* Zn2InAl3O8 (space group R-3m): r2SCAN+D3(BJ) electron band mass 0.33 m_0
* SrBrI, sheet: PBE+D3(BJ) electron band mass 0.67 m_0
* BaAl2ZrO6 (space group P4/mmm): rSCAN electron band mass 0.66 m_0
* Pb2HfTiO6 (space group P4mm), ε_biax = +1.5% in the (100) plane: AM05 electron band mass 0.48 m_0
* In2SSe2 (space group P-3m1): r2SCAN+D3(BJ) electron band mass 0.28 m_0
* HfSnZr2O6Se2 (space group Fmm2): r²SCAN electron band mass 0.45 m_0
* ScAlN2 (space group P3m1), with the lattice vectors of InAlN2: GGA-PBEsol (remark: doubtful) electron band mass 0.89 m_0
* AgAlSSe (space group Cc): GGA-PBE electron band mass 0.17 m_0
* ScAl3N4 (space group Pm-3m): LDA electron band mass 0.39 m_0
* HfZrGe2O8 (space group I-4m2): GGA-PBE electron band mass 0.49 m_0
* LaSi2NbO8 (space group I-4m2): GGA-PBE (remark: doubtful) electron band mass 6.12 m_0
* BaCaZr2O6 (space group Amm2), with the lattice vectors of BaSrZr2O6: GGA-PBEsol electron band mass 0.84 m_0